Calculated properties

- (001) PtCaP surface (space group Pmc2₁, No. 26), Ca-terminated, with P beneath: DFT (r2SCAN) work function Φ 3.17 eV
- AgP₁₅ (space group P-1, No. 2), O substitutional on P, Wyckoff 2i, at 0.37 0.55 0.63 in direct coordinates: DD-RSH-CAM charge-state transition level (+/-) referenced to the VBM 1.33 eV, charge-state transition level (+/-) under the CBM 0.34 eV
- ordered MgSe₀.₅S₀.₅ (space group P3m1, No. 156), vacancy on the S sublattice: DD-RSH-CAM charge-state transition level (2+/0) referenced to the VBM 2.90 eV, charge-state transition level (2+/0) under the CBM 1.93 eV, acceptor ionization energy (0/-) 4.63 eV, charge-state transition level (0/-) under the CBM 0.20 eV
- BeCdSi2P4 (space group I-4), Al on Si's site, site 2b at 0 0 0.5, in the growth that favours it most: r2SCAN with HSE06 band edges formation energy in the 0 charge state with the Fermi level at the valence band maximum 0.97 eV, formation energy in the -1 charge state with the Fermi level at the valence band maximum 1.13 eV
- InAsS₃ (space group Pnma, No. 62), S self-interstitial: r2SCAN+rVV10 with HSE06 band edges (remark: further charges may be stable) full width at half maximum of the emission band at room temperature for electron capture at charge +1 0.33 eV
- (01-1) ReLiO₄ surface (space group P-1, No. 2), O-terminated, with 2 O beneath: DFT (r2SCAN) surface relaxation Δz of the outer O atoms (relative to the slab center, outward positive) 0.03 Å
- Fe5O7 (space group Cm): r2SCAN+U calculated lowest direct bandgap 0.91 eV
- (100) VAlO₄ surface (space group C2/m, No. 12), O-terminated, with V beneath: DFT (r2SCAN) energy of occupied surface states above the valence band maximum 0.52 eV, direction-averaged surface stress (tensile positive) 0.0 N/m
- Ag₂TeCl₆ (space group R-3, No. 148): r2SCAN+rVV10 calculated monolayer bandgap E_g 2.76 eV, calculated lowest single-layer direct bandgap 2.82 eV, calculated monolayer band gap with spin-orbit coupling 2.46 eV
- HfInCuS₄ (space group Imma, No. 74), N substitutional on S, Wyckoff position 8h (0, 0.01, 0.25): r2SCAN with HSE06 band edges charge-state transition level (+/-) referenced to the VBM 0.14 eV, charge-state transition level (+/-) under the CBM 1.16 eV
- La2Mo2O7 (space group Pnnm), (010) surface, ending in O over La, O and MoO: DFT (r2SCAN) direction-averaged surface stress (tensile positive) 1.0 N/m
- BaLa2ZnO5 (space group I4/mcm), Y on Ba's site: r2SCAN with HSE06 band edges (remark: further charges may be stable) unpaired-spin count for q = +1 0.00, unpaired-spin count for q = 0 1